Computed values

Formula & Symmetry & System & Theory & Average volume per atom [A^3/atom] \\
\hline
AcKTe₂ & P6₃/mmc & - & r2SCAN & 42.1 \\
Au₄In₅Mg₃ & P4̄3m & - & r2SCAN & 22.6 \\
Ag₅Sn & P6̄2m & - & r2SCAN & 18.2 \\
S₃Se₃Sn₂Zr & P3m1 & - & rVV10 & 25.2 \\
AlInSb₂ & P4̄m2 & (001)-plane biaxial strain: -1% & mBEEF & 31.7 \\
Al₂As₂GaInSb₂ & Cm & - & PBEsol & 27.0 \\
GeSi₅Sn₄ & I4̄m2 & at p = 4 GPa & HSE06 & 24.6 \\
Br₄Hf₃N₄Ti & Pm & - & HSE06+D3(BJ) & 17.2 \\